DFT results

NbHf$_{2}$Se$_{2}$Te$_{4}$ in No. 156, uniaxially strained by +0.5% along [11$\bar{2}$0]
functional: rVV10
lowest optical-branch frequency at the BZ center (negative for an imaginary mode): 18.44 cm^-1

MgCd4S2Se3 in R3m, on the lattice of MgZn4S2Se3
functional: r2SCAN
lowest optical-branch frequency at the BZ center (negative for an imaginary mode): -32.22 cm^-1
ε$_{∞}$ (isotropic average): 5.698
directionally averaged long-wavelength refractive index: 2.387

Pd$_{7}$V in No. 139, uniaxially strained by +2% along [110]
functional: GFN1-xTB (tight binding)
lowest optical-branch frequency at the BZ center (negative for an imaginary mode): 85.84 cm^-1

La3NiAl5 in P-62m
functional: HSE06
lowest optical-branch frequency at the BZ center (negative for an imaginary mode): 97.33 cm^-1

β-TeO$_{3}$, (11$\bar{2}$0) in-plane biaxial strain of -4.5%
functional: r²SCAN+D3(BJ)
lowest optical-branch frequency at the BZ center (negative for an imaginary mode): 220.9 cm^-1
ε$_{∞}$ (isotropic average): 4.368
directionally averaged long-wavelength refractive index: 2.090

AlSCl in No. 156, uniaxially strained by +1% along [1$\bar{1}$00]
functional: HSE06+D3
lowest optical-branch frequency at the BZ center (negative for an imaginary mode): 80.42 cm^-1

CdBaS$_{2}$O$_{8}$ in No. 148
functional: PBEsol
lowest optical-branch frequency at the BZ center (negative for an imaginary mode): 79.13 cm^-1
ε$_{∞}$ (isotropic average): 3.017
directionally averaged long-wavelength refractive index: 1.737
double refraction (n$_{e}$ − n$_{o}$): -0.019

TiIrCuGa in F-43m
functional: PBEsol
lowest optical-branch frequency at the BZ center (negative for an imaginary mode): 104.4 cm^-1